Relaxed structures from a DFT study of CHCHCCHCHCHCO adsorbed on Rh(100)

They can include metastable forms and reference structures, such as a clean host or a free molecule. Learned potentials proposed many of the starting structures, and made any amorphous part.

A slab (C7H5ORh80), relaxed in rev-vdW-DF2 with the first 48 atoms held:
93
Lattice="10.7803 0 0 0 10.7803 0 0 0 22.5" pbc="T T F"
Rh 0 0 6
Rh 2.695 0 6
Rh 5.39 0 6
Rh 8.085 0 6
Rh 0 2.695 6
Rh 2.695 2.695 6
Rh 5.39 2.695 6
Rh 8.085 2.695 6
Rh 0 5.39 6
Rh 2.695 5.39 6
Rh 5.39 5.39 6
Rh 8.085 5.39 6
Rh 0 8.085 6
Rh 2.695 8.085 6
Rh 5.39 8.085 6
Rh 8.085 8.085 6
Rh 1.347 1.347 7.906
Rh 4.043 1.347 7.906
Rh 6.738 1.347 7.906
Rh 9.433 1.347 7.906
Rh 1.347 4.043 7.906
Rh 4.043 4.043 7.906
Rh 6.738 4.043 7.906
Rh 9.433 4.043 7.906
Rh 1.347 6.738 7.906
Rh 4.043 6.738 7.906
Rh 6.738 6.738 7.906
Rh 9.433 6.738 7.906
Rh 1.347 9.433 7.906
Rh 4.043 9.433 7.906
Rh 6.738 9.433 7.906
Rh 9.433 9.433 7.906
Rh 0 0 9.811
Rh 2.695 0 9.811
Rh 5.39 0 9.811
Rh 8.085 0 9.811
Rh 0 2.695 9.811
Rh 2.695 2.695 9.811
Rh 5.39 2.695 9.811
Rh 8.085 2.695 9.811
Rh 0 5.39 9.811
Rh 2.695 5.39 9.811
Rh 5.39 5.39 9.811
Rh 8.085 5.39 9.811
Rh 0 8.085 9.811
Rh 2.695 8.085 9.811
Rh 5.39 8.085 9.811
Rh 8.085 8.085 9.811
Rh 1.33 1.336 11.735
Rh 6.734 1.342 11.729
Rh 9.435 1.359 11.728
Rh 1.354 4.038 11.716
Rh 4.051 4.034 11.731
Rh 6.755 4.028 11.746
Rh 9.434 4.048 11.733
Rh 1.356 6.733 11.704
Rh 6.747 6.744 11.743
Rh 9.425 6.74 11.716
Rh 4.037 6.755 11.746
Rh 1.357 9.444 11.723
Rh 4.048 9.434 11.736
Rh 6.743 9.42 11.732
Rh 9.432 9.441 11.727
Rh 4.013 1.33 11.759
Rh 0.019 5.392 13.521
Rh 2.7 5.38 13.543
Rh 8.088 5.412 13.549
Rh 5.379 10.776 13.543
Rh 2.689 0.035 13.635
Rh 8.006 0.01 13.583
Rh 0.031 2.724 13.622
Rh 2.681 2.707 13.554
Rh 5.389 2.693 13.558
Rh 5.399 5.39 13.553
Rh 0.021 8.009 13.566
Rh 2.728 8.039 13.602
Rh 5.41 8.08 13.561
Rh 8.058 2.734 13.683
Rh 8.144 8.09 13.67
Rh 0.004 0.064 13.791
C 0.706 9.418 15.006
C 9.274 0.313 15.159
C 9.547 2.812 15.172
O 2.034 9.414 15.167
C 8.875 1.635 15.596
C 10.623 8.45 15.633
C 8.578 9.927 15.624
C 9.171 8.608 15.662
H 9.536 3.695 15.823
H 7.672 10.061 16.227
H 0.289 7.665 16.254
H 8.64 7.863 16.265
H 8.166 1.695 16.436

A slab (C7H5ORh80), relaxed in rev-vdW-DF2 with the first 48 atoms held:
93
Lattice="10.7803 0 0 0 10.7803 0 0 0 22.5" pbc="T T F"
Rh 0 0 6
Rh 2.695 0 6
Rh 5.39 0 6
Rh 8.085 0 6
Rh 0 2.695 6
Rh 2.695 2.695 6
Rh 5.39 2.695 6
Rh 8.085 2.695 6
Rh 0 5.39 6
Rh 2.695 5.39 6
Rh 5.39 5.39 6
Rh 8.085 5.39 6
Rh 0 8.085 6
Rh 2.695 8.085 6
Rh 5.39 8.085 6
Rh 8.085 8.085 6
Rh 1.347 1.347 7.906
Rh 4.043 1.347 7.906
Rh 6.738 1.347 7.906
Rh 9.433 1.347 7.906
Rh 1.347 4.043 7.906
Rh 4.043 4.043 7.906
Rh 6.738 4.043 7.906
Rh 9.433 4.043 7.906
Rh 1.347 6.738 7.906
Rh 4.043 6.738 7.906
Rh 6.738 6.738 7.906
Rh 9.433 6.738 7.906
Rh 1.347 9.433 7.906
Rh 4.043 9.433 7.906
Rh 6.738 9.433 7.906
Rh 9.433 9.433 7.906
Rh 0 0 9.811
Rh 2.695 0 9.811
Rh 5.39 0 9.811
Rh 8.085 0 9.811
Rh 0 2.695 9.811
Rh 2.695 2.695 9.811
Rh 5.39 2.695 9.811
Rh 8.085 2.695 9.811
Rh 0 5.39 9.811
Rh 2.695 5.39 9.811
Rh 5.39 5.39 9.811
Rh 8.085 5.39 9.811
Rh 0 8.085 9.811
Rh 2.695 8.085 9.811
Rh 5.39 8.085 9.811
Rh 8.085 8.085 9.811
Rh 1.349 1.348 11.714
Rh 6.723 1.345 11.724
Rh 4.036 1.359 11.731
Rh 9.42 1.368 11.744
Rh 4.036 4.047 11.748
Rh 6.728 4.038 11.744
Rh 9.431 4.045 11.725
Rh 1.354 4.051 11.736
Rh 1.365 6.739 11.729
Rh 4.046 6.729 11.746
Rh 6.731 6.731 11.734
Rh 9.453 6.726 11.736
Rh 1.348 9.439 11.717
Rh 4.041 9.442 11.723
Rh 6.74 9.43 11.723
Rh 9.425 9.434 11.723
Rh 0.001 8.1 13.545
Rh 2.693 8.144 13.542
Rh 5.395 8.117 13.545
Rh 5.385 10.776 13.546
Rh 8.079 10.764 13.549
Rh 10.776 10.76 13.54
Rh 2.691 0.029 13.553
Rh 5.338 2.633 13.636
Rh 10.768 2.602 13.576
Rh 8.106 5.403 13.614
Rh 10.764 5.435 13.584
Rh 8.089 8.07 13.551
Rh 8.094 2.627 13.652
Rh 2.664 2.718 13.668
Rh 2.692 5.532 13.743
Rh 5.433 5.478 13.681
C 1.867 3.961 15.019
O 0.522 3.897 15.111
C 5.633 3.87 15.129
C 8.141 4.093 15.133
C 6.963 3.377 15.497
H 9.01 4.064 15.804
C 2.421 5.017 15.817
C 5.078 5.002 15.774
C 3.741 5.542 15.851
H 6.999 2.661 16.329
H 3.757 6.529 16.327
H 5.782 5.537 16.427
H 1.669 5.609 16.356
